Computed values

We ran transition-state theory on ωB97M(2)//ωB97M-V with Lindemann falloff on the gas-phase reaction cyclo[C(CH3)(SiH3)CHCHCHCH] → cyclo[CH(CH3)CHCHCHCH] + SiH2 (remark: the same calculation in ωB97M-V missed its lab check on main-group rates) and found that its log10 of the pressure-dependent rate constant in s⁻¹ at 300 °C and 100 Pa of N2 is -12.4. We ran rev-vdW-DF2//r²SCAN+rVV10 on the reaction O-H* + HfCp(NMe2)3 → O-Hf(C5H5)(NMe2)2* + HNMe2 (HfCp(NMe2)3 = (cyclopentadienyl)tris(dimethylamido)hafnium) at a full inhibitor layer of trimethoxy(phenyl)silane (bound by SiPh(OMe)3 + H* → SiC8H11O2* + CH4O; 2.1 per nm²), less one molecule per cell, on amorphous SiO2 with 4.1 OH/nm² (1.45 nm² of surface per supercell) (remark: not checked against measurements; one patch of a glass that a learned potential made; the reference layer relaxed to a lower form; the slab has a lower form) and found that its transition-state level, with the zero of energy at the separated reactants is -0.65 eV, its transition-state energy relative to the adsorbed state is 0.35 eV, its TS energy on the inhibited surface relative to that on the uninhibited surface, each at its best site is 0.81 eV, its energy of the adsorbed products relative to the separated reactants is -1.38 eV and its ΔE_r for non-interacting reactants going to non-interacting products is -1.26 eV.